First-principles data

crystal & symmetry & system & theory & bulk modulus [GPa] & expt. \\
\hline
PtPdCu6 & P4/mmm & - & PBEsol & 187 & - \\
rhombohedral NaZr2BiTe2 & R-3m & - & MACE-MPA-0 (machine-learned potential) & 40 & - \\
cubic calcium difluoride & - & - & PBEsol & 88 & bulk modulus 82.74 GPa \\
CdSnO3 & R3c & - & MACE-MPA-0 (machine-learned potential) & 147 & CdSnO3 (phase not stated): bulk modulus 185 GPa \\
dhcp palladium & P63/mmc & - & PBEsol & 205 & Pd (Fm-3m): bulk modulus 180.8 GPa (300 K) \\
monoclinic Ti5Al2 & C2/m & - & HISS & 130 & - \\
tetragonal LaZr2Ga2 & I4/mmm & - & PBEsol & 85 & - \\
RbLiWO4 & I-4 & - & LDA & 33 & - \\
rhombohedral In2GaAl2P5 & R3m & - & GFN1-xTB (tight binding) & 70 & - \\
rhombohedral Pb2In2STe4 & R3m & - & rVV10 & 35 & - \\
orthorhombic Rb2AuCl & Cmcm & - & PET-OMAD-S (machine-learned potential) & 14 & - \\
orthorhombic divanadium nitride & Pnnm & - & HSE06 & 298 & - \\
tetragonal PbZn4SeTe4 & I4/mmm & - & PBEsol & 59 & - \\
2H-zinc(II) selenide & - & pressurized to 3 GPa & PBEsol & 78 & ZnSe (F-43m) at ambient pressure: bulk modulus 64 GPa \\
trigonal In4Ga2P3As3 & P3m1 & - & PET-OMat-S (machine-learned potential) & 56 & - \\
trigonal Ta3W2Mo & P3m1 & - & EAM (force field) & 238 & - \\